Crystal  Space group  Method  Remark  ΔE_mix vs. R-3m Rb4BeP2 and R-3m K4BeP2 [meV atom⁻¹]
Rb2K2BeP2  R3m  hybrid DFT (HSE06)  doubtful: it includes the strain energy of another functional's geometry  6.058